Calculated properties

crystal & space group & case & method & remark & result \\
\hline
Ir$_5$NaSi$_2$Zr & No. 123 & - & r²SCAN & - & calculated band gap 0.0 eV \\
AsO$_6$TeTl & No. 163 & - & r²SCAN & - & net moment 0.0 μB per atom \\
LiMg$_5$Nb$_5$O$_{21}$S & No. 1 & - & r2SCANh & - & calculated band gap 5.0 eV \\
Al2Ge5O13 & P-1 & - & HSE06 & - & calculated least direct gap 4.55 eV \\
Be$_2$CaN$_2$ & No. 140 & - & r²SCAN & - & density 2.69 g/cm³; energy above competing phases 21 meV/atom; cohesive energy 5.10 eV/atom \\
Be$_2$Pd$_3$Th & No. 191 & - & r²SCAN & the magnetic order is undecided & largest atomic moment 0.16 μB; magnetisation 0.05 T; size of the spin polarisation at Fermi level 15 % \\
O$_9$P$_3$Sm & No. 20 & (110) surface plane & r2SCAN+rVV10 & 4f levels left out & semilocal electron affinity 0.74 eV; semilocal ionisation energy 7.02 eV \\
Ta4Al4Si2C9 & P-3m1 & - & r²SCAN & - & volume 11 Å³ per atom \\
O$_7$V$_3$ & No. 5 & (001) surface plane & r²SCAN & - & work function 5.4 eV \\
AlCl2 & Pnna & - & derived from HSE06, and from the study of self-trapping (r2SCAN+rVV10, with the carrier's self-interaction removed) & - & calculated band gap less the depth of the self-trapped hole's level 1.05 eV \\
O$_7$Si$_4$Te & No. 190 & - & r²SCAN & - & volume 20 Å³ per atom \\
In$_3$PbPt$_2$ & No. 224 & - & PBEsol & - & density 11.58 g/cm³; energy above competing phases 34 meV/atom; states at Fermi level 0.37 per eV per atom \\
Lu7Pt16Cu8Be & Cm & - & r²SCAN & - & energy of formation -0.8 eV per atom \\
TaWN & P4/nmm & (001) surface & RPBE & - & adsorption energy of CO by RPBE -0.75 eV \\
AlCd$_{11}$PTe$_{15}$Zn$_4$ & No. 8 & - & HSEsol & - & calculated band gap 1.6 eV \\
Hf$_2$MnN$_4$ & No. 58 & - & r²SCAN & the magnetic order is undecided & net moment 0.4 μB per atom \\